- bare W(110), tris(cyclopentadienyl)lanthanum adsorbed on a full inhibitor layer of aniline (bound by aniline → C6H6N* + ½ H2; 2.7 per nm²), less one molecule per cell,, 1.48 nm² cell: r²SCAN+rVV10 closest C···W contact, C of the molecule to W of the surface 2.15 Å, height of the precursor La atom above the topmost heavy atom of the undisturbed layer 2.1 Å, net Bader charge of the adsorbed molecule -1.20 e